Simulation summary

- senarmontite (antimony(III) oxide): r2SCANh net magnetic moment μ 0.00 μ_B/atom
- Sc2RuAl3 (P63/mmc, hexagonal): r2SCAN+rVV10 (remark: the magnetic order is undecided) net magnetic moment μ 0.07 μ_B/atom